Calculations on beta-bismuth tetratitanate ((001) in-plane biaxial strain of -2%) with PET-OMat-S (machine-learned potential) (remark: without LO-TO splitting) yield an ω_max(Γ) of 863 cm⁻¹.